Relaxed structures from a DFT study of the Ga vacancy at the As core of the Frank partial of vacancy type in GaAs (F-43m)

They can include metastable forms and reference structures, such as a clean host or a free molecule. Learned potentials proposed many of the starting structures, and made any amorphous part.

The defect in the dipole's cell (As308Ga307, charge +2), relaxed in r2SCAN:
615
Lattice="21.3215 -21.2769 -1.8854 20.0624 21.2769 1.9412 0 0 16.0337" pbc="T T T"
Ga 26.28 -11.038 0.035
As 26.287 -8.58 0.035
Ga 28.534 -7.616 0.011
As 33.07 -7.464 0.037
Ga 7.881 -6.613 0.047
As 21.713 -5.308 0.049
As 28.508 -5.207 0.023
As 14.861 -4.953 0.048
Ga 24.014 -4.542 0.039
As 7.943 -4.131 0.037
Ga 30.557 -3.889 0.037
Ga 10.316 -3.591 -0.015
Ga 3.35 -2.951 0.039
As 24.114 -2.107 0.037
Ga 29.55 -1.696 0.04
Ga 26.377 -1.219 0.023
Ga 12.771 -0.953 -0.007
As 19.101 -18.342 0.097
Ga 21.485 -17.577 0.102
As 21.576 -15.114 0.079
Ga 23.931 -14.334 0.069
Ga 16.944 -14.099 0.081
As 23.963 -11.871 0.055
As 16.998 -11.632 0.072
Ga 19.345 -10.947 0.067
Ga 12.432 -10.396 0.081
As 19.378 -8.496 0.06
As 12.448 -7.936 0.094
Ga 21.702 -7.754 0.051
Ga 14.819 -7.391 0.058
Ga 35.274 -6.269 0.056
Ga 17.211 -4.339 0.056
As 35.281 -3.741 0.054
Ga 37.639 -2.854 0.06
As 17.279 -1.917 0.078
Ga 19.595 -1.178 0.057
As 3.492 -0.466 0.055
As 37.71 -0.357 0.055
Ga 9.451 7.571 1.804
As 14.098 7.586 1.907
As 9.524 10.028 1.881
Ga 11.683 11.321 1.92
As 27.467 -11.783 2.048
Ga 29.681 -10.628 2.024
As 29.757 -8.164 2.035
Ga 25.148 -7.767 2.041
Ga 31.892 -6.796 2.046
As 25.151 -5.315 2.041
Ga 27.409 -4.387 2.026
As 31.89 -4.278 2.042
Ga 13.749 -4.068 2.036
As 4.508 -3.826 2.038
Ga 6.896 -3.147 2.042
As 27.736 -1.955 2.032
Ga 23.012 -1.244 2.045
Ga 16.118 -1.048 2.042
As 7.163 -0.634 2.05
As 34.069 -0.308 2.045
Ga 4.797 0.329 2.036
Ga 31.882 0.994 2.033
As 23.004 1.183 2.047
As 16.225 1.364 2.034
Ga 25.311 1.96 2.033
Ga 18.529 2.11 2.025
As 4.957 2.828 2.027
As 32.157 3.48 2.025
Ga 34.542 4.033 2.029
As 25.308 4.368 2.025
Ga 27.654 4.936 2.022
Ga 20.843 5.315 2.029
As 7.343 6.192 1.955
As 34.649 6.522 2.018
As 27.726 7.371 2.008
As 20.846 7.749 1.998
Ga 30.107 7.873 2.012
Ga 23.164 8.493 1.999
Ga 16.33 8.558 1.968
As 30.125 10.333 2.004
As 23.192 10.936 1.987
As 16.303 11.002 1.953
Ga 25.534 11.623 1.993
Ga 18.608 11.855 1.968
As 25.575 14.074 1.984
As 18.634 14.313 1.96
Ga 20.974 15.103 1.971
As 21.043 17.563 1.965
As 22.671 -18.404 2.112
Ga 17.935 -17.49 2.1
As 25.109 -15.143 2.078
As 18.058 -15.01 2.085
Ga 20.418 -14.276 2.084
Ga 27.446 -14.283 2.052
As 20.475 -11.812 2.071
As 13.545 -11.328 2.075
Ga 22.811 -11.044 2.06
Ga 15.899 -10.713 2.075
As 22.839 -8.586 2.054
As 15.924 -8.259 2.073
Ga 18.273 -7.62 2.065
As 8.966 -7.544 2.06
Ga 11.318 -6.945 2.068
As 18.301 -5.181 2.067
Ga 20.618 -4.453 2.055
As 11.344 -4.449 2.084
Ga 34.059 -2.937 2.051
As 20.704 -2.017 2.059
As 13.724 -1.636 2.119
Ga 38.948 0.454 2.058
Ga 7.361 3.619 2.058
As 18.552 4.527 2.065
Ga 13.938 5.19 2.183
As 11.524 4.731 2.616
As 12.617 1.556 3.112
As 10.836 6.897 3.676
Ga 12.91 8.249 3.899
As 12.9 10.687 3.921
As 15.149 14.239 3.946
As 26.279 -8.578 4.049
As 12.448 -7.921 4.049
Ga 28.512 -7.584 4.031
As 33.079 -7.483 4.044
As 28.497 -5.185 4.038
Ga 24.017 -4.543 4.048
Ga 30.559 -3.888 4.045
Ga 3.352 -2.953 4.036
Ga 29.55 -1.696 4.026
Ga 19.565 -1.161 4.045
Ga 26.378 -1.225 4.046
As 3.495 -0.47 4.016
Ga 1.155 0.4 4.006
As 30.542 0.5 4.042
Ga 35.361 0.514 4.042
As 26.409 1.156 4.045
Ga 21.848 2.026 4.035
Ga 14.844 2.101 3.974
As 35.615 3.048 4.037
Ga 3.736 3.657 4.012
As 28.74 4.125 4.045
As 21.917 4.458 4.041
Ga 31.129 4.484 4.042
Ga 24.227 5.201 4.044
As 31.21 6.945 4.021
Ga 33.576 7.486 4.024
As 24.273 7.632 4.004
As 17.431 7.768 3.995
Ga 26.615 8.288 3.99
Ga 19.729 8.585 4.004
As 26.645 10.724 3.991
As 19.746 11.032 3.981
Ga 29.02 11.268 4.003
Ga 15.133 11.761 3.955
Ga 22.073 11.801 3.988
As 22.121 14.257 3.978
Ga 24.474 14.978 3.99
Ga 17.466 15.125 3.961
As 17.502 17.594 3.953
Ga 19.869 18.4 3.964
As 19.966 20.877 3.957
As 19.102 -18.344 4.108
Ga 21.487 -17.582 4.116
As 21.574 -15.118 4.092
Ga 23.928 -14.339 4.084
Ga 16.942 -14.104 4.087
As 23.956 -11.875 4.068
As 16.998 -11.637 4.076
Ga 26.269 -11.037 4.052
Ga 19.346 -10.948 4.074
Ga 12.438 -10.381 4.063
As 19.38 -8.496 4.068
Ga 21.704 -7.755 4.059
Ga 14.811 -7.348 4.071
Ga 7.859 -6.617 4.065
Ga 35.277 -6.272 4.061
As 21.715 -5.309 4.058
As 14.836 -4.9 4.072
Ga 17.189 -4.302 4.059
As 7.905 -4.142 4.07
As 35.282 -3.743 4.053
Ga 37.639 -2.853 4.068
As 24.114 -2.109 4.052
As 17.242 -1.876 4.052
As 37.709 -0.356 4.06
As 19.538 1.268 4.068
As 8.547 2.628 4.081
As 15.158 4.478 4.118
Ga 17.418 5.337 4.061
Ga 10.27 -3.607 4.188
Ga 12.64 -0.582 4.164
Ga 8.222 0.138 4.178
Ga 11.044 3.008 4.306
As 10.328 -1.188 4.835
Ga 28.624 1.833 4.8
Ga 9.551 7.32 5.807
As 9.596 9.869 5.841
As 7.338 6.151 5.916
Ga 11.69 11.29 5.926
As 27.484 -11.8 6.044
Ga 29.713 -10.669 5.964
As 29.771 -8.192 6.008
Ga 31.895 -6.802 6.043
Ga 27.409 -4.38 6.045
As 31.893 -4.28 6.048
As 4.466 -3.843 6.049
As 27.754 -1.951 6.045
Ga 22.978 -1.252 6.048
Ga 4.652 0.347 6.049
Ga 31.941 0.873 6.044
As 22.937 1.175 6.038
Ga 25.221 1.919 6.031
As 4.94 2.828 6.016
As 32.154 3.416 6.034
Ga 7.36 3.607 6.04
Ga 34.528 4.023 6.04
As 25.344 4.349 6.029
Ga 27.677 5.068 6.026
Ga 20.808 5.3 6.045
As 34.647 6.514 6.031
As 13.989 7.514 5.95
As 27.711 7.468 6.015
As 20.856 7.739 6.003
Ga 30.109 7.893 6.018
Ga 16.243 8.512 5.99
Ga 23.17 8.49 6.006
As 30.131 10.35 6.011
As 23.189 10.93 5.994
As 16.282 10.974 5.968
Ga 25.534 11.597 6.001
Ga 18.59 11.843 5.98
As 25.564 14.051 5.996
As 18.627 14.305 5.969
Ga 20.968 15.099 5.978
As 21.042 17.561 5.968
As 22.684 -18.403 6.125
Ga 17.932 -17.49 6.108
As 25.129 -15.144 6.086
As 18.055 -15.009 6.094
Ga 20.414 -14.275 6.092
Ga 27.484 -14.306 6.06
As 20.473 -11.811 6.079
As 13.534 -11.306 6.081
Ga 22.807 -11.042 6.07
Ga 15.896 -10.719 6.075
As 22.838 -8.584 6.064
As 15.919 -8.268 6.065
Ga 25.146 -7.762 6.053
As 8.97 -7.56 6.066
Ga 18.266 -7.616 6.066
Ga 11.355 -7.077 6.08
As 25.152 -5.311 6.053
As 18.287 -5.178 6.061
As 11.404 -4.646 6.087
Ga 20.606 -4.454 6.057
Ga 13.732 -3.975 6.075
Ga 6.83 -3.154 6.074
Ga 34.076 -2.956 6.059
As 20.664 -2.019 6.057
As 13.833 -1.528 6.098
Ga 16.187 -1.007 6.075
As 6.908 -0.626 6.109
As 34.129 -0.34 6.054
Ga 38.957 0.452 6.067
As 16.017 1.389 6.066
Ga 18.358 2.116 6.054
As 18.506 4.538 6.078
Ga 13.886 5.066 6.105
As 12.088 3.435 6.445
Ga 28.621 1.835 7.272
As 10.37 -1.17 7.357
As 10.696 6.864 7.87
Ga 12.824 8.197 7.949
As 12.874 10.657 7.944
Ga 28.537 -7.618 8.027
As 28.51 -5.208 8.039
As 14.841 -4.939 8.049
Ga 10.271 -3.601 7.99
As 24.111 -2.106 8.047
Ga 26.375 -1.219 8.036
Ga 8.322 0.224 7.984
Ga 1.153 0.401 8.048
As 30.537 0.502 8.042
As 26.403 1.162 8.024
As 19.555 1.266 8.027
Ga 21.858 2.023 8.043
As 35.615 3.045 8.044
Ga 3.759 3.657 8.02
As 28.738 4.13 8.014
As 21.922 4.456 8.042
Ga 31.129 4.486 8.021
Ga 24.228 5.199 8.016
As 31.209 6.947 8.021
Ga 33.572 7.501 8.028
As 24.269 7.629 8.016
As 17.447 7.783 7.99
Ga 26.611 8.282 8.035
Ga 19.741 8.59 7.997
As 26.638 10.716 8.016
As 19.749 11.034 7.986
Ga 29.011 11.259 8.014
Ga 15.11 11.753 7.964
Ga 22.073 11.799 7.995
As 15.142 14.238 7.957
As 22.11 14.251 7.986
Ga 24.458 14.966 7.993
Ga 17.463 15.126 7.969
As 17.504 17.597 7.961
Ga 19.877 18.403 7.972
As 19.991 20.881 7.967
As 19.101 -18.342 8.114
Ga 21.485 -17.578 8.119
As 21.576 -15.115 8.095
Ga 23.931 -14.335 8.084
Ga 16.944 -14.099 8.095
As 23.964 -11.872 8.071
As 16.997 -11.631 8.082
Ga 26.282 -11.038 8.051
Ga 19.344 -10.944 8.08
Ga 12.43 -10.394 8.098
As 26.288 -8.581 8.052
As 19.376 -8.491 8.071
As 12.442 -7.935 8.108
Ga 21.7 -7.753 8.065
As 33.073 -7.466 8.059
Ga 14.811 -7.375 8.063
Ga 7.862 -6.63 8.066
Ga 35.276 -6.269 8.076
As 21.71 -5.307 8.059
Ga 24.011 -4.54 8.053
Ga 17.19 -4.318 8.068
As 7.911 -4.16 8.056
Ga 30.56 -3.891 8.051
As 35.282 -3.742 8.073
Ga 3.349 -2.95 8.056
Ga 37.64 -2.854 8.079
As 17.243 -1.899 8.083
Ga 29.552 -1.698 8.056
Ga 19.56 -1.164 8.07
Ga 12.699 -0.568 8.082
As 3.489 -0.466 8.076
As 37.711 -0.358 8.073
Ga 35.362 0.512 8.067
As 8.573 2.833 8.07
As 15.114 4.523 8.14
Ga 17.386 5.357 8.087
Ga 14.958 2.12 8.204
Ga 10.713 4.367 8.213
As 12.6 1.767 8.851
Ga 9.459 7.576 9.821
As 9.527 10.031 9.904
Ga 11.687 11.318 9.944
Ga 29.68 -10.625 10.043
Ga 27.408 -4.386 10.04
As 27.735 -1.954 10.043
Ga 31.882 0.994 10.049
As 22.998 1.184 10.043
Ga 25.307 1.96 10.04
As 4.963 2.826 10.044
As 32.157 3.48 10.041
Ga 34.542 4.033 10.045
As 25.305 4.368 10.039
Ga 27.652 4.935 10.038
Ga 20.829 5.311 10.046
As 7.349 6.192 9.97
As 34.648 6.523 10.034
As 27.725 7.37 10.024
As 14.088 7.648 9.955
As 20.845 7.747 10.014
Ga 30.105 7.872 10.028
Ga 23.16 8.488 10.017
Ga 16.333 8.582 9.987
As 30.122 10.332 10.02
As 23.186 10.93 10.003
As 16.306 11.022 9.975
Ga 25.526 11.613 10.01
Ga 18.611 11.866 9.987
As 25.56 14.06 10
As 18.636 14.321 9.978
Ga 20.975 15.107 9.989
As 21.043 17.566 9.983
As 22.673 -18.405 10.128
Ga 17.934 -17.489 10.116
As 25.108 -15.143 10.093
As 18.057 -15.008 10.101
Ga 20.418 -14.275 10.098
Ga 27.445 -14.284 10.063
As 20.474 -11.81 10.084
As 27.466 -11.783 10.065
As 13.544 -11.328 10.091
Ga 22.81 -11.043 10.075
Ga 15.9 -10.716 10.085
As 22.838 -8.585 10.068
As 15.923 -8.264 10.073
As 29.757 -8.162 10.054
Ga 25.147 -7.766 10.056
As 8.957 -7.555 10.077
Ga 18.271 -7.618 10.077
Ga 11.307 -6.953 10.085
Ga 31.891 -6.795 10.064
As 25.15 -5.314 10.055
As 18.298 -5.179 10.071
As 11.322 -4.466 10.09
Ga 20.615 -4.452 10.064
As 31.89 -4.277 10.059
Ga 13.729 -4.103 10.056
As 4.504 -3.828 10.058
Ga 6.891 -3.155 10.059
Ga 34.06 -2.937 10.069
As 20.701 -2.016 10.057
As 13.706 -1.707 10.057
Ga 23.009 -1.243 10.054
Ga 16.085 -1.071 10.077
As 7.171 -0.641 10.06
As 34.069 -0.307 10.062
Ga 4.806 0.326 10.054
Ga 38.949 0.454 10.077
As 16.261 1.318 10.093
Ga 18.527 2.1 10.06
Ga 7.367 3.619 10.056
As 18.539 4.526 10.065
Ga 13.977 5.257 10.163
As 11.556 4.747 10.618
As 12.736 1.515 11.404
As 10.835 6.893 11.701
Ga 12.898 8.257 11.947
Ga 28.508 -7.581 12.047
Ga 29.549 -1.694 12.041
As 3.503 -0.471 12.034
Ga 1.159 0.399 12.025
Ga 15.027 2.123 12.014
Ga 3.738 3.656 12.024
As 31.21 6.945 12.038
Ga 33.576 7.486 12.041
As 24.273 7.631 12.021
As 17.436 7.776 12.011
Ga 26.614 8.285 12.008
Ga 19.734 8.589 12.018
As 12.895 10.693 11.959
As 26.641 10.72 12.008
As 19.746 11.035 11.998
Ga 29.016 11.26 12.022
Ga 15.131 11.761 11.98
Ga 22.073 11.802 12.005
As 15.149 14.24 11.969
As 22.118 14.257 11.996
Ga 24.471 14.976 12.006
Ga 17.466 15.125 11.981
As 17.502 17.594 11.973
Ga 19.87 18.399 11.983
As 19.967 20.876 11.978
As 19.102 -18.342 12.125
Ga 21.487 -17.58 12.132
As 21.573 -15.116 12.107
Ga 23.927 -14.338 12.099
Ga 16.942 -14.104 12.103
As 23.954 -11.874 12.084
As 16.998 -11.636 12.091
Ga 26.266 -11.037 12.068
Ga 19.345 -10.949 12.089
Ga 12.437 -10.385 12.081
As 26.277 -8.577 12.065
As 19.379 -8.497 12.08
As 12.448 -7.927 12.065
Ga 21.704 -7.755 12.073
As 33.075 -7.476 12.067
Ga 14.82 -7.385 12.085
Ga 7.859 -6.623 12.081
Ga 35.276 -6.27 12.081
As 21.715 -5.309 12.068
As 28.494 -5.182 12.054
As 14.857 -4.95 12.062
Ga 24.016 -4.543 12.061
Ga 17.204 -4.324 12.08
As 7.904 -4.148 12.088
Ga 30.556 -3.886 12.06
As 35.281 -3.742 12.072
Ga 3.352 -2.955 12.055
Ga 37.638 -2.853 12.086
As 24.115 -2.108 12.061
As 17.272 -1.901 12.054
Ga 19.59 -1.171 12.055
Ga 26.379 -1.223 12.059
Ga 12.695 -0.773 12.101
As 37.708 -0.356 12.078
As 30.542 0.502 12.058
Ga 35.361 0.515 12.059
As 26.409 1.158 12.055
As 19.594 1.258 12.073
Ga 21.889 2.025 12.051
As 8.557 2.634 12.092
As 35.615 3.049 12.054
As 28.739 4.126 12.061
As 15.165 4.505 12.124
As 21.921 4.458 12.054
Ga 31.129 4.484 12.058
Ga 24.229 5.201 12.06
Ga 17.43 5.348 12.065
Ga 10.272 -3.629 12.202
Ga 8.242 0.142 12.18
Ga 11.034 3.089 12.353
As 10.361 -1.2 12.84
Ga 28.623 1.833 12.816
Ga 9.541 7.324 13.818
As 7.331 6.154 13.932
As 9.591 9.872 13.862
Ga 29.706 -10.666 13.981
As 29.768 -8.188 14.024
As 13.932 -1.623 14.034
As 4.941 2.828 14.031
As 25.348 4.35 14.046
Ga 27.679 5.069 14.044
As 34.646 6.514 14.047
As 13.986 7.466 13.985
As 27.712 7.468 14.033
As 20.861 7.743 14.019
Ga 30.11 7.891 14.036
Ga 16.238 8.488 14.008
Ga 23.174 8.492 14.024
As 30.131 10.346 14.028
As 23.189 10.931 14.011
As 16.278 10.955 13.99
Ga 11.682 11.3 13.954
Ga 25.534 11.597 14.018
Ga 18.586 11.833 14
As 25.563 14.05 14.013
As 18.625 14.297 13.988
Ga 20.966 15.095 13.997
As 21.042 17.558 13.988
As 22.684 -18.403 14.14
Ga 17.932 -17.488 14.125
As 25.125 -15.143 14.102
As 18.055 -15.007 14.111
Ga 20.414 -14.274 14.108
Ga 27.478 -14.305 14.078
As 20.472 -11.81 14.096
As 27.479 -11.8 14.061
As 13.535 -11.308 14.098
Ga 22.806 -11.041 14.087
Ga 15.899 -10.727 14.096
As 22.836 -8.582 14.08
As 15.925 -8.28 14.088
Ga 25.145 -7.761 14.069
As 8.976 -7.559 14.082
Ga 18.272 -7.63 14.086
Ga 11.36 -7.083 14.099
Ga 31.889 -6.792 14.062
As 25.15 -5.31 14.069
As 18.3 -5.193 14.081
As 11.422 -4.647 14.105
Ga 20.616 -4.462 14.075
Ga 27.407 -4.377 14.063
As 31.889 -4.272 14.065
Ga 13.777 -4.076 14.073
As 4.471 -3.842 14.068
Ga 6.838 -3.153 14.089
Ga 34.074 -2.952 14.076
As 20.681 -2.027 14.071
As 27.752 -1.949 14.062
Ga 22.993 -1.255 14.066
Ga 16.272 -1.042 14.093
As 6.937 -0.62 14.122
As 34.129 -0.337 14.071
Ga 4.663 0.347 14.065
Ga 38.956 0.453 14.083
Ga 31.941 0.874 14.06
As 22.958 1.172 14.06
As 16.18 1.382 14.092
Ga 25.237 1.919 14.051
Ga 18.51 2.132 14.078
As 32.154 3.417 14.051
Ga 7.356 3.612 14.051
Ga 34.528 4.024 14.056
As 18.526 4.544 14.084
Ga 13.849 5.001 14.105
Ga 20.829 5.308 14.063
As 12.125 3.319 14.515
Ga 28.623 1.835 15.29
As 10.404 -1.099 15.37
As 10.685 6.855 15.879
Ga 8.284 0.286 16.022
As 26.408 1.162 16.049
Ga 3.758 3.659 16.037
As 28.739 4.131 16.031
Ga 31.129 4.485 16.039
Ga 24.238 5.202 16.034
As 31.21 6.946 16.039
Ga 33.572 7.499 16.046
As 24.273 7.631 16.034
As 17.42 7.718 16.006
Ga 12.818 8.183 15.965
Ga 19.722 8.556 16.014
As 12.872 10.645 15.962
As 26.641 10.719 16.034
As 19.738 11.009 16.003
Ga 29.013 11.259 16.032
Ga 15.108 11.744 15.981
Ga 22.065 11.787 16.012
As 15.141 14.232 15.974
As 22.108 14.243 16.004
Ga 24.458 14.964 16.011
Ga 17.461 15.122 15.987
As 17.503 17.594 15.979
Ga 19.875 18.402 15.989
As 19.99 20.88 15.982
Ga 1.154 0.402 16.06
As 30.539 0.502 16.059
Ga 35.362 0.513 16.083
As 19.606 1.253 16.066
As 14.823 1.92 16.106
Ga 21.9 2.023 16.073
As 8.57 2.86 16.091
As 35.615 3.046 16.061
As 21.933 4.457 16.061
Ga 17.389 5.272 16.113
Ga 26.614 8.285 16.054
Ga 10.742 4.376 16.227
As 15.07 4.38 16.167
